Calculated properties

We ran r2SCAN+rVV10 on Nb₂O₅–La₂O₃ glass (54 mol% Nb₂O₅, 46 mol% La₂O₃) (remark: a learned potential made the glass) and found that its mass density is 5.396 g cm⁻³, its elastic modulus (E) is 72.8 GPa, its mean cationic coordination number ⟨CN⟩ is 6.53, its average distance between bonded atoms is 2.253 Å and its ΔE_f is -3.31 eV atom⁻¹. We ran r2SCAN meta-GGA on ZrO₂-doped HfO₂ glass (20 mol% ZrO₂) (remark: a learned potential made the glass) and found that its low-frequency dielectric constant is 20.0. When As₄₆S₃₇.₄Ga₉Se₇.₇ glass is calculated with r2SCAN+D3 (remark: a learned potential made the glass), the formation energy E_f is -0.143 eV atom⁻¹. When amorphous Ta77Hf23 oxide is calculated with r2SCAN meta-GGA (remark: a learned potential made the glass), the low-frequency dielectric constant is 18.2. We ran r2SCAN+rVV10 on HfO₂–TiO₂–SiO₂–Al₂O₃ glass (46.9 mol% HfO₂, 25 mol% TiO₂, 24 mol% SiO₂, 4.2 mol% Al₂O₃) (remark: a learned potential made the glass) and found that its mass density is 6.010 g cm⁻³, its elastic modulus (E) is 118 GPa, its mean cationic coordination number ⟨CN⟩ is 5.42, its average distance between bonded atoms is 1.960 Å and its ΔE_f is -3.38 eV atom⁻¹. We ran r2SCAN meta-GGA on amorphous Ta41Zn24Ti23W12 oxide (remark: a learned potential made the glass) and found that its low-frequency dielectric constant is 18.3. When In₂O₃–GeO₂–SnO₂ glass (58.7 mol% In₂O₃, 20.6 mol% GeO₂, 20.6 mol% SnO₂) is calculated with r2SCAN+rVV10 (remark: a learned potential made the glass), the mass density is 6.621 g cm⁻³, the elastic modulus (E) is 111 GPa, the mean cationic coordination number ⟨CN⟩ is 5.59, the average distance between bonded atoms is 2.109 Å and the ΔE_f is -1.78 eV atom⁻¹. We ran r2SCAN meta-GGA on Si₀.₅₁Al₀.₄₉O₁.₀₁N₀.₅ glass (remark: a learned potential made the glass) and found that its low-frequency dielectric constant is 8.30. When amorphous Fe60Co26Nb14 is calculated with r2SCAN meta-GGA (remark: a learned potential made the glass), the mass density is 8.169 g cm⁻³, the mean coordination number ⟨r⟩ is 12.7, the average distance between bonded atoms is 2.631 Å and the ΔE_f is 0.0988 eV atom⁻¹. We ran r2SCAN with HSE06's shift on ZrO₂-GeO₂-TeO₂ glass (molar ratio 67:5:28) (remark: a learned potential made the glass) and found that its calculated Tauc optical gap is 4.25 eV and its n(633 nm) is 2.136. We ran r2SCAN with HSE06's shift on amorphous Si52B37Sr11 oxide (remark: a learned potential made the glass) and found that its calculated Tauc optical gap is 7.14 eV and its n(633 nm) is 1.507. When Se₄₃As₄₀Te₁₇ glass is calculated with r2SCAN+rVV10 (remark: a learned potential made the glass), the mass density is 4.688 g cm⁻³, the elastic modulus (E) is 15.9 GPa, the mean coordination number ⟨r⟩ is 2.41, the average distance between bonded atoms is 2.489 Å and the ΔE_f is 0.00737 eV atom⁻¹. When Fe₃₇Co₃₄B₁₇W₁₂ glass is calculated with r2SCAN meta-GGA (remark: a learned potential made the glass), the mass density is 9.774 g cm⁻³, the mean coordination number ⟨r⟩ is 12.2, the average distance between bonded atoms is 2.498 Å and the ΔE_f is 0.0951 eV atom⁻¹. When SiO₂-ZrO₂ glass (molar ratio 77:23) is calculated with r2SCAN with HSE06's shift (remark: a learned potential made the glass), the calculated Tauc optical gap is 5.98 eV and the n(633 nm) is 1.604. We ran r2SCAN with HSE06's shift on amorphous Ge15Se38Te37S10 (remark: a learned potential made the glass) and found that its n(1550 nm) is 3.302. When Ta₂O₅–SiO₂ glass (47.1 mol% Ta₂O₅, 52.9 mol% SiO₂) is calculated with r2SCAN+rVV10 (remark: a learned potential made the glass), the mass density is 5.520 g cm⁻³, the elastic modulus (E) is 72.8 GPa, the mean cationic coordination number ⟨CN⟩ is 4.88, the average distance between bonded atoms is 1.843 Å and the ΔE_f is -2.99 eV atom⁻¹. We ran r2SCAN with HSE06's shift on As₄₇Te₄₄Ge₉ glass (remark: a learned potential made the glass; this method failed a lab check: Tauc gap, between like materials) and found that its calculated Tauc optical gap is 0.761 eV. We ran r2SCAN with HSE06's shift on B₀.₄₇Al₀.₃₃Si₀.₂O₀.₇₂N₀.₅₉ glass (remark: a learned potential made the glass) and found that its calculated Tauc optical gap is 5.04 eV and its n(633 nm) is 1.740. We ran r2SCAN+rVV10 on amorphous Ge26In11Se63 (remark: a learned potential made the glass) and found that its mass density is 4.637 g cm⁻³, its elastic modulus (E) is 23.0 GPa, its mean coordination number ⟨r⟩ is 2.93, its average distance between bonded atoms is 2.482 Å and its ΔE_f is -0.297 eV atom⁻¹. We ran a learned potential on amorphous As27Ge18Si11Se44 and found that its mass density is 4.075 g cm⁻³, its number density is 34.49 atoms/nm³ and its average coordination is 2.855. When Se₅₄Si₁₉Te₁₅Sb₁₂ glass is calculated with r2SCAN with HSE06's shift (remark: a learned potential made the glass), the n(1550 nm) is 2.620. When amorphous Ge14S63Se23 is calculated with r2SCAN+rVV10 (remark: a learned potential made the glass), the mass density is 2.827 g cm⁻³, the elastic modulus (E) is 11.5 GPa, the mean coordination number ⟨r⟩ is 2.28, the average distance between bonded atoms is 2.207 Å and the ΔE_f is -0.0508 eV atom⁻¹. We ran r2SCAN+rVV10 on SiO₂–B₂O₃–Al₂O₃–P₂O₅ glass (78 mol% SiO₂, 14.6 mol% B₂O₃, 4.3 mol% Al₂O₃, 3 mol% P₂O₅) (remark: a learned potential made the glass) and found that its mass density is 2.161 g cm⁻³, its elastic modulus (E) is 50.7 GPa, its mean cationic coordination number ⟨CN⟩ is 3.76, its average distance between bonded atoms is 1.574 Å and its ΔE_f is -2.84 eV atom⁻¹. When SiO₂-ZnO glass (molar ratio 80:20) is calculated with r2SCAN with HSE06's shift (remark: a learned potential made the glass), the calculated Tauc optical gap is 5.21 eV and the n(633 nm) is 1.511. We ran r2SCAN+rVV10 on MgO–Al₂O₃–B₂O₃–SiO₂ glass (57.9 mol% MgO, 22.4 mol% Al₂O₃, 9.2 mol% B₂O₃, 10.5 mol% SiO₂) (remark: a learned potential made the glass) and found that its mass density is 2.899 g cm⁻³, its elastic modulus (E) is 121 GPa, its mean cationic coordination number ⟨CN⟩ is 4.44, its average distance between bonded atoms is 1.861 Å and its ΔE_f is -3.01 eV atom⁻¹. We ran r2SCAN+rVV10 on amorphous Ge32Sb10Te58 (remark: a learned potential made the glass) and found that its mass density is 5.600 g cm⁻³, its elastic modulus (E) is 24.7 GPa, its mean coordination number ⟨r⟩ is 2.82, its average distance between bonded atoms is 2.761 Å and its ΔE_f is 0.0413 eV atom⁻¹. We ran r2SCAN meta-GGA on ZrO₂–Y₂O₃ glass (71 mol% ZrO₂, 29 mol% Y₂O₃) (remark: a learned potential made the glass) and found that its low-frequency dielectric constant is 20.5. When amorphous Al53Nb36Si11 oxide is calculated with r2SCAN with HSE06's shift (remark: a learned potential made the glass), the calculated Tauc optical gap is 4.31 eV and the n(633 nm) is 1.900. We ran r2SCAN+rVV10 on N₅₂Si₄₈ glass (mass density 3.041 g cm⁻³) (remark: a learned potential made the glass) and found that its elastic modulus (E) is 259 GPa, its average distance between bonded atoms is 1.805 Å, its ΔE_f is -0.918 eV atom⁻¹ and its P is 0.0089 GPa. When ZnO–In₂O₃–ZrO₂ glass (57.1 mol% ZnO, 24.2 mol% In₂O₃, 18.6 mol% ZrO₂) is calculated with r2SCAN meta-GGA (remark: a learned potential made the glass), the low-frequency dielectric constant is 16.7. When amorphous Si67B28P5 oxide is calculated with r2SCAN with HSE06's shift (remark: a learned potential made the glass), the calculated Tauc optical gap is 8.09 eV and the n(633 nm) is 1.467. We ran r2SCAN with HSE06's shift on amorphous Al63La37 oxynitride with 32% N (remark: a learned potential made the glass) and found that its calculated Tauc optical gap is 3.90 eV and its n(633 nm) is 2.028.